Simulation summary

| compound | space group | method | result |
|---|---|---|---|
| Ba2MoO4 | I4/mmm | r2SCAN+rVV10 | cell volume per atom 15.5 Å3/atom |
| Co₂₈Al intermetallic | I4̄3m, no. 217 | DFT-r2SCAN | calculated band gap 0.00 eV |